{"compound": "O vacancy near the SiO2/Si(001) interface (model 3)", "system": "0.4 angstroms inside the SiO2 (amorphous) from interface 1", "method": "HSE06", "remark": "one site in one model; one charge is only metastable; this method missed its lab check", "energy of the +2/0 charge transition level above the valence-band maximum of silicon [eV]": -1.14, "energy of the +1/0 charge transition level above the valence-band maximum of silicon [eV]": -2.55}
{"compound": "interstitial H near the interface of Si2N2O on Si(001)", "system": "0.5 Å into the Si from interface 1, bonded to 1 Si at charge +1, bonded to 1 Si at charge -1", "method": "r²SCAN", "remark": "one site in one model; a metastable level in HSE06; includes a wider rearrangement of the stack; the same calculation in HSE06 missed its lab check", "energy of the +1/0 charge transition level above the valence-band maximum of silicon [eV]": 0.63}